Computed values

* tetragonal AuPd₉Sc₂ (space group #123): r²SCAN mean Bader charge on scandium atoms 1.67 e, mean Bader charge on palladium atoms -0.35 e, mean Bader charge on gold atoms -0.19 e
* tetragonal SnMnAg₂S₄ (space group #121): r²SCAN mean Bader charge on silver atoms 0.44 e, mean Bader charge on manganese atoms 1.23 e, mean Bader charge on tin atoms 1.59 e, mean Bader charge on sulfur atoms -0.92 e
* rhombohedral Pt₄CsO₈ (space group #166): r²SCAN mean Bader charge on cesium atoms 0.93 e, mean Bader charge on platinum atoms 1.49 e, mean Bader charge on oxygen atoms -0.86 e
* tetragonal Al₂TiHf (space group #123): r²SCAN mean Bader charge on hafnium atoms 0.61 e, mean Bader charge on titanium atoms 0.78 e, mean Bader charge on aluminum atoms -0.69 e
* cubic NbMgBa₂O₆ (space group #225): r²SCAN mean Bader charge on barium atoms 1.59 e, mean Bader charge on magnesium atoms 1.76 e, mean Bader charge on niobium atoms 2.82 e, mean Bader charge on oxygen atoms -1.29 e
* RbNaLaBr5 (space group C2/c): r2SCAN+rVV10 mean Bader charge on rubidium atoms 0.87 e, mean Bader charge on sodium atoms 0.87 e, mean Bader charge on lanthanum atoms 2.03 e, mean Bader charge on bromine atoms -0.75 e
* CuSeO4 (space group C2221): r2SCAN+U mean Bader charge on copper atoms 1.33 e, mean Bader charge on selenium atoms 3.00 e, mean Bader charge on oxygen atoms -1.08 e
* Fe2NbS3 (space group P21/m): r2SCAN+rVV10 mean Bader charge on iron atoms 0.62 e, mean Bader charge on niobium atoms 1.54 e, mean Bader charge on sulfur atoms -0.93 e
* monoclinic Au₂CuLa (space group #15): r²SCAN mean Bader charge on lanthanum atoms 1.61 e, mean Bader charge on copper atoms -0.09 e, mean Bader charge on gold atoms -0.76 e
* Cs5As2Br12 (space group R-3m): r2SCAN+rVV10 mean Bader charge on cesium atoms 0.85 e, mean Bader charge on arsenic atoms 1.07 e, mean Bader charge on bromine atoms -0.53 e
* orthorhombic Ga₆RhTi₅ (space group #71): r²SCAN mean Bader charge on titanium atoms 1.01 e, mean Bader charge on rhodium atoms -0.96 e, mean Bader charge on gallium atoms -0.69 e
* tetragonal Ga₂ZnIr₃ (space group #123): r²SCAN mean Bader charge on iridium atoms -0.82 e, mean Bader charge on zinc atoms 0.64 e, mean Bader charge on gallium atoms 0.92 e
* triclinic C₁₃H₁₄BrNO (space group #2): r2SCAN+rVV10 mean Bader charge on carbon atoms 0.12 e, mean Bader charge on hydrogen atoms 0.08 e, mean Bader charge on oxygen atoms -1.23 e, mean Bader charge on nitrogen atoms -1.30 e, mean Bader charge on bromine atoms -0.11 e
* tetragonal Rh₂FeV (space group #139): r²SCAN mean Bader charge on vanadium atoms 1.19 e, mean Bader charge on iron atoms 0.44 e, mean Bader charge on rhodium atoms -0.82 e
* Y3SbAs2 (space group Immm): r2SCAN+rVV10 mean Bader charge on yttrium atoms 1.79 e, mean Bader charge on antimony atoms -1.70 e, mean Bader charge on arsenic atoms -1.84 e
* orthorhombic Zn₅V (space group #65): r²SCAN mean Bader charge on vanadium atoms 0.83 e, mean Bader charge on zinc atoms -0.17 e
* orthorhombic CoZrSc₂ (space group #44): r²SCAN mean Bader charge on scandium atoms 1.21 e, mean Bader charge on zirconium atoms -0.24 e, mean Bader charge on cobalt atoms -2.18 e
* trigonal TlGeVI₆ (space group #149): r2SCAN+U+rVV10 mean Bader charge on thallium atoms 0.61 e, mean Bader charge on germanium atoms 0.80 e, mean Bader charge on vanadium atoms 1.30 e, mean Bader charge on iodine atoms -0.45 e
* monoclinic MgIn₂O₄ (magnesium indium oxide) (space group #8): r²SCAN mean Bader charge on magnesium atoms 1.76 e, mean Bader charge on indium atoms 1.91 e, mean Bader charge on oxygen atoms -1.39 e
* orthorhombic FeScGe (space group #62): r²SCAN mean Bader charge on scandium atoms 1.53 e, mean Bader charge on iron atoms -0.06 e, mean Bader charge on germanium atoms -1.47 e
* Y2Zr3Ir2 (space group C2/m): r²SCAN mean Bader charge on yttrium atoms 1.43 e, mean Bader charge on zirconium atoms 0.82 e, mean Bader charge on iridium atoms -2.66 e
* tau-Co₂₁Zr₂B₆: r²SCAN mean Bader charge on zirconium atoms 1.61 e, mean Bader charge on cobalt atoms 0.00 e, mean Bader charge on boron atoms -0.52 e
* tetragonal AlTaCo₂ (space group #123): r²SCAN mean Bader charge on cobalt atoms -1.29 e, mean Bader charge on tantalum atoms 1.03 e, mean Bader charge on aluminum atoms 1.56 e
* Y2AgSi2 (space group P4/mbm): r²SCAN mean Bader charge on yttrium atoms 1.60 e, mean Bader charge on silver atoms -0.77 e, mean Bader charge on silicon atoms -1.22 e
* monoclinic ZnMg₃La₆ (space group #11): r²SCAN mean Bader charge on lanthanum atoms 0.46 e, mean Bader charge on magnesium atoms -0.46 e, mean Bader charge on zinc atoms -1.37 e
* orthorhombic AgLa₂As (space group #63): r2SCAN+rVV10 mean Bader charge on lanthanum atoms 1.45 e, mean Bader charge on silver atoms -1.13 e, mean Bader charge on arsenic atoms -1.76 e
* orthorhombic AuPtRhZr (space group #47): r²SCAN mean Bader charge on zirconium atoms 1.88 e, mean Bader charge on rhodium atoms -0.47 e, mean Bader charge on platinum atoms -0.81 e, mean Bader charge on gold atoms -0.59 e
* monoclinic Eu₅SiO₄Cl₆ (space group #15): r²SCAN mean Bader charge on europium atoms 1.60 e, mean Bader charge on silicon atoms 3.29 e, mean Bader charge on oxygen atoms -1.60 e, mean Bader charge on chlorine atoms -0.82 e
* tetragonal RhTa₂Ti (space group #99): r²SCAN mean Bader charge on titanium atoms 1.14 e, mean Bader charge on tantalum atoms 0.13 e, mean Bader charge on rhodium atoms -1.40 e
* monoclinic Sn₃Ag₂I₈ (space group #12): r2SCAN+rVV10 mean Bader charge on silver atoms 0.32 e, mean Bader charge on tin atoms 0.97 e, mean Bader charge on iodine atoms -0.44 e
* Sr8Pd2In (space group C2/m): r²SCAN mean Bader charge on strontium atoms 0.98 e, mean Bader charge on palladium atoms -2.60 e, mean Bader charge on indium atoms -2.67 e
* Y4In2O (space group P21/m): r²SCAN mean Bader charge on yttrium atoms 1.53 e, mean Bader charge on indium atoms -2.31 e, mean Bader charge on oxygen atoms -1.49 e